Simulation summary

[PBEsol on HSE06 geometries] zircon (ZrSiO4), defect pair of Al at the Si position and P at the Si position (AlSi–PSi), charge +1, spin 1/2, about Cs symmetry, nucleus: O with 1 Si at 1.63 Å and 2 Zr at 2.12 to 2.31 Å, 2.79 Å from the atom with the most spin, mean of 2 alike: isotropic ¹⁷O hyperfine coupling a = -2.99 MHz, axial ¹⁷O hyperfine coupling b (A∥ = a + 2b) = -7.28 MHz, quadrupole coupling eQVzz/h of ¹⁷O = 2.29 MHz, net spin on the atom (in its Voronoi cell) = 0.045 electrons
[rev-vdW-DF2] cyclo-C(CH2)CHCHCHCH–Ir adsorbed on Ir(211) with 3.7 O per nm² preadsorbed, in-plane cell area 1.09 nm² (remark: this method missed its lab check on clean surfaces): formation energy (against Ir(s), CH4(g) and H2(g)) = 4.89 eV
[PBEsol] WSi2 (tungsten disilicide) (I4/mmm), C11b, tension ∥ [111], all other σij = 0: true tensile stress (at 1% tensile strain) = 4.96 GPa, true tensile stress (at 2.5% tensile strain) = 11.7 GPa, true tensile stress (at 5% tensile strain) = 20.9 GPa, true tensile stress (at 7.5% tensile strain) = 28.0 GPa, true tensile stress (at 10% tensile strain) = 33.4 GPa
[r²SCAN on HSE06 geometries] 4H-silicon carbide (P6_3mc), defect pair of Al at the Si position and B at the C position (AlSi–BC), 4H phase, S = 1/2 center at the Si h site and C k site, net charge +1 e, local symmetry close to Cs (remark: this charge is never the stable one; probably depends on the cell's size; a mean over unlike nuclei or directions): net spin on all the Al atoms = 0.00 electrons, net spin on all the B atoms = 0.13 electrons, net spin on all the C atoms = 0.79 electrons, net spin on all the Si atoms = 0.08 electrons
[PBEsol on HSE06 geometries] HfZrO4 (HZO) (Pc), defect pair of Al at the Zr position and W at the Hf position (AlZr–WHf), polar orthorhombic phase, Hf and Zr in alternate (001) planes, charge -3, spin 1, about C1 symmetry, nucleus: Hf with 7 O at 2.07 to 2.22 Å, 3.31 Å from the atom with the most spin (remark: hardly checked against measurements for such a metal; the isotropic part lacks core polarization): isotropic ¹⁷⁷Hf hyperfine coupling a = 7.39 MHz, axial ¹⁷⁷Hf hyperfine coupling b (A∥ = a + 2b) = 0.51 MHz
[RPBE//rev-vdW-DF2] reaction Zr(cyclo[C(CH2)CHCHCHCH])(MeCp)* → Zr(MeCp)* + cyclo[C(CH2)CHCHCHCH]* on Si-terminated ZrSi2(021) (axes c < a < b) (remark: a lower path, on which other bonds change too, may exist; only an estimate, as no saddle converged): activation barrier from the adsorbed reactant = 1.45 eV
[PBEsol ΔSCF on r²SCAN+rVV10 geometries] fluorinated monoclinic HfO2(001) surface with 7.6 bridging F atoms per nm², F atom (bonded to Mo; F-Mo 1.83 Å) of intact adsorbed MoF6, adsorption density 0.95 nm⁻² (remark: its lab check passed, but had no case like this; one of several forms of this termination; the surface is metastable, as it has a lower form; partly dissociated, with a bond stretched by over 18%; at best metastable, as a reacted form is lower; less sure, as electrons probably drifted into a level that the hole pulls down): core-level F 1s binding energy (from the vacuum level of the adsorbate-free surface, calibrated to one measured line) = 691.01 eV
[rev-vdW-DF2] C overlayer of adatoms on Al-terminated Ni2Al3(10-11), in-plane cell area 1.21 nm² (remark: not checked against measurements): mean formation energy per adsorbate (0.8 per nm², against CH4(g) and H2(g)) = 1.08 eV, mean formation energy per adsorbate (4.1 per nm², against CH4(g) and H2(g)) = 1.51 eV
[r2SCAN] PtAl2 (Fm-3m), fluorite-type structure, under a constant hydrostatic tension of 2 GPa, in tension along [100], other stresses relaxed, stress and strain counted from the hydrostatic state: true tensile stress (at 1% tensile strain) = 0.94 GPa, true tensile stress (at 2.5% tensile strain) = 2.27 GPa, true tensile stress (at 5% tensile strain) = 4.37 GPa, true tensile stress (at 7.5% tensile strain) = 6.30 GPa
[DD-r²SCAN] quartz (silica) (P3_221), defect pair of S at the O position and Zr at the Si position (SO–ZrSi), total magnetic moment 1 μB for q = +3 and 0 μB for q = +2, metastable configuration at q = +3 (remark: it has rearranged away from the named sites; an unsure charge correction; such barriers missed their lab check, and real ones can be far lower): classical capture barrier from the configuration-coordinate curves (hole capture at charge +2) = 0.01 eV, Marcus capture barrier (hole capture at charge +2) = 0.00 eV
[harmonic transition-state theory on optB88-vdW//rev-vdW-DF2] splitting of adsorbed CO into adsorbed carbon and oxygen atoms on the molybdenum (110) surface already carrying 6.2 iodine atoms per square nanometer, in-plane cell area 1.12 nm² (remark: the same calculation in rev-vdW-DF2 missed its lab check on clean surfaces' barriers; the barrier may be too high, as the path starts above the reactants' lowest state): log10 of the forward rate constant in s⁻¹ (200 °C) = -1.4, log10 of the forward rate constant in s⁻¹ (300 °C) = 0.9, log10 of the forward rate constant in s⁻¹ (400 °C) = 2.6, log10 of the backward rate constant in s⁻¹ (300 °C, per site at unit coverages) = -9.2
[PBEsol] wurtzite AlN with Mg on 16.7% of the cation sites and Hf on 16.7% of the cation sites, (0001) film at -2% biaxial strain, one quasi-random Al32Mg8Hf8N48 cell, uniform polarization reversal through the layered hexagonal structure (remark: not checked against measurements): switching barrier = 366.1 meV per formula unit, energy of the reversed state relative to the start, with the dopants left in place = -5.7 meV per formula unit, spontaneous polarization (half the charge switched along c) = 127.6 μC/cm²
[LAK on r²SCAN geometries] InSb (F-43m) at a substitutional Sn doping level of 4.5×10²⁰ cm⁻³ (In-site dopant fraction x = 3.12%), ordered neutral dopants, r2SCAN+rVV10 lattice parameters of the pristine host, spin-orbit coupling neglected (remark: not checked against measurements; the sampled k-points may miss some valleys): Fermi level above the conduction band edge (undoped host with as many electrons in jellium) = 0.859 eV
[CCSD(T)//ωB97X-D3(BJ)] gas-phase protolysis of SiH2(N(CH3)2)(OCH3) with CH3OH to SiH(N(CH3)2)(OCH3)2 + H2: reaction enthalpy at 298 K = -110.8 kJ/mol
[r2SCAN] VN (vanadium nitride) (P-6m2), vacancy-mediated migration of Ga, at a V lattice site with a paired V vacancy, rich limits bounded by the pure elements or by spontaneously forming vacancies, no competing compounds included (remark: this method missed its lab check; a structure wasn't relaxed in its final electronic state; diffusion in real samples may be far faster): activation energy of diffusion with equilibrium vacancies (V-rich) = 6.57 eV, activation energy of diffusion with equilibrium vacancies (N-rich) = 3.86 eV
[HSE06 ΔSCF] GeO2 on Ge(001), Ge atom (bonded to 4 O at 1.71 to 1.85 Å; 2.3 Å from the defect's centre; 3.3 Å into the amorphous GeO2 from the interface) at interstitial H (charge +1; 1.7 Å into the amorphous GeO2 from the interface) in a stack (remark: atoms' shifts narrowly missed their lab check; one small model of the interface; includes this model's interface dipole): core-level Ge 2p binding-energy shift (relative to the mean line inside the Ge without the defect) = 3.21 eV
[r²SCAN+rVV10] adsorbed RuO4 on clean GaN(10-10), coverage 1.01 per nm², reacted: split into RuO3 (on Ga and N) and O (on Ga), 1 Ru-O bond opened (remark: not checked against measurements; other products may be lower): reactive adsorption energy from the gas (negative if exothermic) = -2.34 eV
[HSE06 ΔSCF on r²SCAN+rVV10 geometries] hydroxylated monoclinic ZrO2(001), with 7.5 bridging OH per nm², N atom (in C9H17N2Zr; bonded to 2 C and Zr, and to Zr of the surface) of the adsorbed product of the step O-H* + ZrCp(NMe2)3 → O-Zr(C5H5)(NMe2)2* + HNMe2, coverage 0.93 per nm² (remark: its lab check passed, but had no case like this; the product may have lower forms): core-level N 1s binding energy (from the vacuum level of the adsorbate-free surface, calibrated to one measured line) = 402.92 eV
[PBEsol on HSE06 geometries] wurtzite aluminum nitride, defect pair of Mg at the Al position and Zr at the Al position (MgAl–ZrAl), charge +1, spin 1/2, about Cs symmetry, nucleus: Al with 4 N at 1.87 to 1.91 Å, 1.91 Å from the atom with the most spin, mean of 2 alike: quadrupole coupling eQVzz/h of ²⁷Al = 4.73 MHz, net spin on the atom (in its Voronoi cell) = 0.000 electrons
[r²SCAN ΔSCF on r²SCAN+rVV10 geometries] bare Si(111), with adatoms and rest atoms (2×2), Cl atom (in BCl2; bonded to B; one of 2 alike) of reacted BCl3 (split into BCl2 (on Si) and Cl (on Si)), coverage 0.65 per nm² (remark: its lab check passed, but had no case like this; the real surface's full reconstruction is left out; other products may be lower; less sure, as electrons probably drifted into a level that the hole pulls down): core-level Cl 2p3/2 binding energy (from the vacuum level of the adsorbate-free surface, calibrated to one measured line) = 204.63 eV
[r2SCAN] amorphous In-Ga-Zn oxide (In:Ga:Zn = 1:4:1), Ga atom (bonded to 5 O; 2.59 Å from the defect) at interstitial H (charge -1; as a hydroxyl; nearest metals Ga at 2.4 Å, Ga at 2.5 Å, Ga at 2.6 Å, Ga at 3.0 Å and In at 3.1 Å) (remark: not checked against measurements; a learned potential made the glass; metals trap two of the electrons, and in HSE06 such forms are almost never as stable as charge +1; without the cell's charged background, about 0.2 eV higher per unit of positive charge; with the core hole its sign may differ): initial-state Ga 1s binding-energy shift (relative to its element's mean in the defect-free film) = -0.06 eV, initial-state Ga 1s binding-energy shift (relative to the same atom without the defect) = 0.34 eV
[r²SCAN+rVV10] Al(100) surface carrying 18.9 adsorbed nitrogen atoms per nm², with no termination before adsorption, surface area of 1.27 nm² per cell (remark: a rebuilt layer, which a real surface needn't reach): number of broken back bonds in the cell = 142
[HSE06 on r²SCAN geometries] low-density a-InGaZnO4 (ρ = 4.75 g/cm³), Ga atom (bonded to 5 O; 3.08 Å from the defect) at an O vacancy with one H 3.0 Å away (charge -1; as H on metal; the missing O was bonded to 2 In and 1 Zn; the metals nearest to the vacant site are In at 1.4 Å, In at 2.4 Å, Zn at 2.6 Å, Ga at 3.1 Å and In at 3.7 Å) (remark: such values missed their lab check; a learned potential made the glass; metals trap two of the electrons, and in HSE06 such forms are almost never as stable as charge +1): quadrupole coupling C_Q of ⁷¹Ga = -17.7 MHz
[HISS] bixbyite indium oxide, Hg at the In position (HgIn), at the In site with 6 O neighbors (average distance 2.19 Å), spin moment 1 μB in the 0 charge state and 0 μB in the -1 charge state (remark: such values missed their lab check): relaxation energy (charge 0, from the geometry of charge -1) = 0.90 eV, Huang Rhys factor (charge 0, from the geometry of charge -1) = 21, effective phonon energy (charge 0, along the 0/-1 configuration coordinate) = 38 meV, relaxation energy (charge -1, from the geometry of charge 0) = 1.05 eV, Huang Rhys factor (charge -1, from the geometry of charge 0) = 26, effective phonon energy (charge -1, along the 0/-1 configuration coordinate) = 36 meV